a-SiO₂ slab with 4.1 surface OH per nm², reaction O-[C5H13O2Si]* + MoF6 → O-MoF5* + [C5H13O2Si]F at a full inhibitor layer of trimethoxy(propyl)silane (bound by Si(nPr)(OMe)3 + H* → SiC5H13O2* + CH4O; 2.8 per nm²), 1.45 nm² slab cell, gas phase at 10 Pa
functional: transition-state theory on optB88-vdW//r²SCAN+rVV10
remark: not checked against measurements; an unconfirmed saddle; one patch of a glass that a learned potential made; the slab has a lower form; with estimated vibrations
Arrhenius activation energy of the reaction from the adsorbed state at 400 °C: 1.43 eV
log10[k(400 °C)/s⁻¹] for the adsorbed precursor state reacting: 1.6
lg(k_rev/s⁻¹), T = 400 °C: 4.3
log10 of the fraction of impinging molecules that react at 400 °C: -11.9